Computed values

ordered Ga$_{0.75}$Al$_{0.25}$P [No. 215] by DFT-HSE06 => calculated direct band gap 2.33 eV, calculated band gap with SOC 2.27 eV, ρ$_{calc}$ 3.66 g cm⁻³, formation energy ΔE$_{cp}$ relative to the most competing phases 4 meV atom⁻¹
Ni$_3$Hf$_3$Sb$_4$ [No. 220] by DFT-HSE06 => calculated direct band gap 0.98 eV, calculated band gap with SOC 0.71 eV